Simulation summary

[PBE0@PBE] tetragonal Ba2SnZr3O9 [P4/mmm, #123]: computed direct gap Eg,dir = 5.043 eV
[PET-OMat-S (machine-learned potential)] IrCo4Ni2 [R3m]: VRH shear modulus G = 107.9 GPa, Hill-averaged Young's modulus = 274.9 GPa, second-order elastic constant C11 = 388.3 GPa, second-order elastic constant C12 = 136.6 GPa, second-order elastic constant C13 = 99.41 GPa, second-order elastic constant C33 = 382.4 GPa
[HSE] trigonal Mg2HgZnTe4 [P3m1, #156]: onset of the high-absorption region (α ≥ 10/μm) = 3.017 eV, reflectance (589 nm) = 22.01 %, real part of the complex refractive index at 589 nm = 2.749, Im(ñ) at 589 nm = 0.213, real part of the complex refractive index at 193 nm = 2.038, Im(ñ) at 193 nm = 2.289
[SevenNet-0 (machine-learned potential)] tetragonal BeMnSe2 [I-42d, #122]: bulk modulus K = 57 GPa
[PET-MAD-S 1.6 (machine-learned potential)] Nb2AuAl [I4/mmm]: ΔHf = -0.35 eV per atom
[M05-2X] monoclinic Cs4Pb4I3Cl9 [Pm, #6], +3% isotropic strain within the (100) plane: computed direct gap Eg,dir = 5.962 eV
[r2SCAN+D3(BJ)] trigonal ZnGa2S4 [P-3m1, #164]: volume = 20.2 Å3/atom
[WC] hexagonal AgFeO2 [P63/mmc, #194], moments alternating up-down-up-down: maximum atom-resolved spin moment = 1.020 μ_B, energy relative to the FM-initialized state = 9.662 meV per Fe atom